Computed values

With B2GP-PLYP-D3(BJ)//ωB97X-D3(BJ), we obtain for the gas-phase dissociative electron attachment e⁻ + SnH3(NHtBu) → SnH3⁻ + NHtBu (remark: not checked against measurements) a thermochemical threshold energy at 0 K of 1.10 eV.

Calculations on the gas-phase dissociative electron attachment e⁻ + SnMe2(OH)2 → SnMe(OH)2⁻ + CH3 with r2SCAN-D4//ωB97X-D3(BJ) (remark: not checked against measurements) yield a thermochemical threshold energy at 0 K of 0.42 eV.

With PBE0-D3(BJ)//ωB97X-D3(BJ), we obtain for the gas-phase dissociative ionization e⁻ + SnMe2(OMe) → SnMe(OMe)⁺ + CH3 + 2 e⁻ (remark: not checked against measurements) a thermochemical threshold energy at 0 K of 9.23 eV.

Calculations on the reaction SiH(SiH3)2(g) + e⁻ → SiH3SiH(g) + SiH3⁻(g) with B2GP-PLYP-D3(BJ)//ωB97X-D3(BJ) (remark: not checked against measurements) yield a thermochemical threshold energy at 0 K of 1.38 eV.

Calculations on the gas-phase dissociative electron attachment e⁻ + InMe2(nBu) → InMe2⁻ + nBu with r2SCAN-D4//ωB97X-D3(BJ) (remark: not checked against measurements) yield a thermochemical threshold energy at 0 K of 1.08 eV.

Calculations on the gas-phase dissociative ionization e⁻ + Mo(NtBu)2(NH2) → Mo(NtBu)2⁺ + NH2 + 2 e⁻ with PBE0-D3(BJ)//ωB97X-D3(BJ) (remark: not checked against measurements) yield a thermochemical threshold energy at 0 K of 10.12 eV.

With r2SCAN-D4//ωB97X-D3(BJ), we obtain for the gas-phase dissociative ionization e⁻ + Ir(hfac)(C2H4) → Ir(hfac) + C2H4⁺ + 2 e⁻ (hfac: hexafluoroacetylacetonato) (remark: not checked against measurements) a thermochemical threshold energy at 0 K of 12.76 eV.

With ωB97M-V//ωB97X-D3(BJ), we obtain for the SnCl3 + rearranged OCH2CF3⁺ + 2e⁻ channel in the electron ionization of gas-phase SnCl3(OCH2CF3) (remark: not checked against measurements) a thermochemical threshold energy at 0 K of 10.93 eV.

Calculations on the gas-phase electron-impact dissociative ionization e + HNCO → CO⁺ + NH + 2e (parent molecule: isocyanic acid) with B2GP-PLYP-D3(BJ)//ωB97X-D3(BJ) (remark: this method's mean absolute error is over its lab check's limit) yield a thermochemical threshold energy at 0 K of 17.82 eV.

With PBE0-D3(BJ)//ωB97X-D3(BJ), we obtain for the gas-phase dissociative electron attachment e⁻ + FeCl(CO)2 → Fe(CO)2⁻ + Cl (remark: not checked against measurements; a ground state's spin is unsure) a thermochemical threshold energy at 0 K of 3.20 eV.

With B2GP-PLYP-D3(BJ)//ωB97X-D3(BJ), we obtain for dissociative electron attachment to gas-phase SiHClI yielding I⁻ and SiHCl (remark: not checked against measurements) a thermochemical threshold energy at 0 K of -0.95 eV.

Calculations on dissociative electron attachment to gas-phase MoF5Cl yielding F⁻ and MoF4Cl with PBE0-D3(BJ)//ωB97X-D3(BJ) (remark: not checked against measurements) yield a thermochemical threshold energy at 0 K of 0.08 eV.

With ωB97M-V//ωB97X-D3(BJ), we obtain for the gas-phase dissociative electron attachment e⁻ + Ti(vinyl)(OMe)3 → Ti(OMe)3⁻ + C2H3 (remark: not checked against measurements) a thermochemical threshold energy at 0 K of 2.60 eV.

Calculations on the gas-phase dissociative ionization e⁻ + MoMe3 → MoMe2 + CH3⁺ + 2 e⁻ with r2SCAN-D4//ωB97X-D3(BJ) (remark: not checked against measurements) yield a thermochemical threshold energy at 0 K of 12.53 eV.

With CCSD(T)//ωB97X-D3(BJ), we obtain for the gas-phase ion-pair formation e⁻ + C2H5I → CH3CHI⁺ + H⁻ + e⁻ (parent molecule: iodoethane) (remark: not checked against measurements) a thermochemical threshold energy at 0 K of 11.08 eV.

With ωB97M-V//ωB97X-D3(BJ), we obtain for dissociative electron attachment to gas-phase GaCl2(NC4H8) yielding Cl⁻ and GaCl(NC4H8) (ligand: pyrrolidino) (remark: not checked against measurements) a thermochemical threshold energy at 0 K of 0.78 eV.